First-principles data

crystal  symmetry  case  theory  remark  isotropic HFCC of ²⁹Si [MHz]  axial spin-dipolar term b of the ²⁹Si A-tensor (A∥ = a_iso + 2b) [MHz]
diamond cubic Si  -  complex of a substitutional S atom and a N interstitial defect, charge 0, spin 1/2, about Cs symmetry, nucleus: Si with 1 S at 2.30 Å and 3 Si at 2.34 to 2.35 Å, 3.9 Å from the atom with the most spin  DD-PBE0 on HSE06 geometries  the cell is far too small for this state; the isotropic part lacks core polarization  -17.8  -6.37
beta-Si3N4  -  complex of a B substitutional on Si and a Mg substitutional on Si, charge 0, spin 1/2, about C1 symmetry, nucleus: Si with 4 N at 1.70 to 1.85 Å, 1.85 Å from the atom with the most spin  PBEsol on HSE06 geometries  the isotropic part lacks core polarization  18.3  0.54
4H-SiC  -  complex of a F substitutional on C and a Sc substitutional on Si, 4H polytype, charge -1, spin 1/2, on the hexagonal site of Si and the quasi-cubic site of C, about Cs symmetry, nucleus: Si with 3 C at 1.87 to 1.94 Å, 2.84 Å from the atom with the most spin, mean of 2 alike  r²SCAN on HSE06 geometries  the isotropic part lacks core polarization  -261  -26.6
HfSiO4  I4_1/amd  complex of an Al substitutional on Si and a Ti substitutional on Hf, charge +2, spin 3/2, about C1 symmetry, nucleus: Si with 4 O at 1.60 to 1.66 Å, 3.52 Å from the atom with the most spin  r²SCAN on HSE06 geometries  the isotropic part lacks core polarization  12.7  -0.23